Calculated properties

| Crystal | Symmetry | System | Method | Remark | Result |
|---|---|---|---|---|---|
| Cu3In2AlO6 (copper indium aluminum oxide) | C2/m | [001] axis strained uniaxially by +1.5% | PBEsol+D3 | - | V/N 12.3 Å^3/atom |
| Mn2PdCu3O6 (manganese palladium copper oxide) | C2 | - | PBE+U | - | a 5.157 Å; unit cell dimension b 9.353 Å; unit-cell edge length c 6.176 Å; β angle of the conventional unit cell 108.4 degrees |
| ZrGeN2 | P4/mmm | - | r2SCAN | - | density of states within about 0.2 eV of the Fermi energy 0.367 states/eV per atom; mean Fermi speed 7.009 10⁵ m/s |
| ScSbSeTe2 | - | two-dimensional crystal | PBEsol | - | calculated smallest direct gap 0.883 eV |
| Re2O4Cl5 | P1 | ε_biax = +1.5% in the (001) plane, all other strains zero | PBEsol | - | highest spin magnetic moment among all atomic sites 0.719 μ_B |
| GaInAl2N4 (gallium indium aluminum nitride) | P4/mmm | - | PET-MAD-S 1.6 (machine-learned potential) | - | V/N 9.8 Å^3/atom |
| Hf2ZrSnO8 (hafnium zirconium tin oxide) | I-42m | - | mBJ | - | hole conductivity effective mass (directional harmonic mean) 1.892 m₀ |
| In2GaAlO6 (indium gallium aluminum oxide) | P-6m2 | [0001] axis strained uniaxially by +1.6% | GW (G0W0 from PBE) | - | calculated band gap 3.00 eV |
| ScGeBi3Se7 | P3m1 | [0001], [11-20] shear strain component = +3.6% | r2SCAN+rVV10 | - | nearest-neighbor distance averaged over all atoms 2.791 Å; shortest Ge nearest-neighbour distance 2.790 Å; largest Ge–ligand distance in the first coordination shell 2.842 Å |
| Cs2LiGaH4F2 | C2/m | [001] axis strained uniaxially by +1% | LDA | doubtful | hole conductivity effective mass (directional harmonic mean) 0.746 m₀ |
| In4P2AsSb | P-4m2 | - | PBE | - | V/N 29.6 Å^3/atom |
| ordered AlP0.5As0.5 | R3m | - | PBE | - | CBM effective mass 0.32 m₀ |
| Cs6OCl4 | R-3c | [11-20] axis strained uniaxially by -1.6% | PBE0@PBE | - | calculated band gap 4.48 eV |
| Ge4SSeTe2 | Pm | - | SCAN | - | CBM effective mass 0.34 m₀ |
| SnGe6C | P3m1 | - | MS2 | - | density of states within about 0.2 eV of the Fermi energy 0.049 states/eV per atom |
| InGaAlSb3 | Imm2 | - | HSE06@PBE | - | calculated band gap 0.87 eV |
| Li2CuBi intermetallic | Fm-3m | - | LDA | without LO-TO splitting | top zone-centre optical mode 341 cm⁻¹ |
| Sr2SnS4 (strontium tin sulfide) | Ama2 | ε_biax = +2.4% in the (010) plane, all other strains zero | mBJ | - | hole conductivity effective mass (directional harmonic mean) 1.374 m₀ |
| MgHg4Se3Te2 | R3m | - | PW91 | - | calculated band gap 0.00 eV |
| ordered Sn0.25Ge0.375Si0.375 | Cm | - | GFN1-xTB (tight binding) | - | lowest optical phonon frequency at Γ (imaginary shown as negative) 34.02 cm⁻¹ |
| PbSnSSe | R3m | (0001)-plane biaxial strain: -2% | optB88-vdW | - | V/N 28.1 Å^3/atom |
| A15 V3Ga | - | - | PBEsol | - | density of states within about 0.2 eV of the Fermi energy 1.917 states/eV per atom; spin polarisation near the Fermi level -0.76 %; highest spin magnetic moment among all atomic sites 0.043 μ_B |
| PbO (lead oxide) | P4_2/mmc | - | PBEsol | - | c11 96.41 GPa; c12 17.43 GPa; c13 57.58 GPa; c33 172.0 GPa; c44 19.28 GPa; G_H 12.48 GPa |
| GeSiCSn | Cm | +1.5% biaxial strain in the (001) plane, other dimensions held | r2SCAN | - | density of states within about 0.2 eV of the Fermi energy 0.257 states/eV per atom; elastic strain energy 4.017 meV atom⁻¹; mean in-plane stress (negative in compression) 2.508 GPa |
| Ga3TeSeS | - | two-dimensional crystal | PBE0@PBE | - | calculated band gap 3.23 eV |
| Ba2BiSbO6 | R-3 | (10-10)-plane biaxial strain: +1.6% | HSE06@PBE | - | calculated band gap 2.91 eV |
| CuSnO2 (copper tin oxide) | I4mm | - | LAK | - | density of states within about 0.2 eV of the Fermi energy 0.378 states/eV per atom; mean Fermi speed 2.388 10⁵ m/s; spin polarisation near the Fermi level -86.10 % |
| KYSn2O6 (potassium yttrium tin oxide) | Amm2 | pressurized to 7.5 GPa | PBEsol | - | hole conductivity effective mass (directional harmonic mean) 1.520 m₀ |
| ZrVS4 (zirconium vanadium sulfide) | P-3m1 | - | LDA | - | calculated band gap 0.00 eV |
| cubic SrZrO3 | - | - | LDA | - | CBM effective mass 0.48 m₀ |
| VMoSe2Te2 | - | two-dimensional crystal | PBEsol | - | nearest-neighbor distance averaged over all atoms 2.558 Å; thickness between the outermost atoms 3.882 Å; a 3.269 Å; unit cell dimension b 6.068 Å; average V-site bond length (8 nearest neighbors) 2.619 Å |
| TaRuO4 | Pmn21 | - | SevenNet-0 (machine-learned potential) | - | G_H 58.61 GPa; Young's modulus E in the Hill approximation 160.7 GPa; isotropic Poisson ratio (VRH) 0.371; v_L (polycrystal) 5.860 km s⁻¹; transverse elastic wave velocity in the polycrystal 2.657 km s⁻¹; θ_D from the mean sound velocity 394.7 K |